Computed values

| formula | case | theory | remark | vertical charge transition level above the VBM of amorphous InGa3Zn2O8 (charge +5 → +4) [eV] | reorganization energy in the final charge state, q = +5 → +4 [eV] | 1D configuration coordinate offset ΔQ, charge states +5/+4 [amu^½ Å] |
|---|---|---|---|---|---|---|
| N_O point defect close to the interface of amorphous Al2O3 on amorphous InGa3Zn2O8 | 0.7 Å into the amorphous Al2O3 from interface 1, at a site bonded to 3 Al | HSE06 | one site in one model; includes a wider rearrangement of the stack; not converged with the cell's size; an unsure charge correction; this method missed its lab check; includes rebonding | 3.32 | 1.89 | 5.2 |